{"compound": "LaAg6In6", "space_group": "Immm", "method": "r²SCAN", "formation energy [eV/atom]": -0.2}